uncharged aqueous species [VOCl2(H2O)3], spin-1/2, in a distorted octahedral environment
functional: ωB97M-V/SMD//B3LYP-D4 with no outer waters
smallest WBI between V and a bonded Cl atom: 0.52
maximum V–Cl Wiberg bond index: 0.53
WBI(V–O_oxo): 2.11
minimum V–water Wiberg bond order: 0.14
greatest V–Ow Wiberg index among the water ligands: 0.32